silver(II,III) oxide (P2_1/c), V_O⁰ defect (site 1 of 2), 28-atom cell; DFT (PBEsol); mean outward shift of the defect site's first shell of neighbours -0.188 Å; largest shift of a host atom 0.308 Å